formula & symmetry & theory & volume per atom [Å^3/atom] \\
\hline
orthorhombic ScTaC₂ & Pmmn, No. 59 & SevenNet-0 (machine-learned potential) & 12.0 \\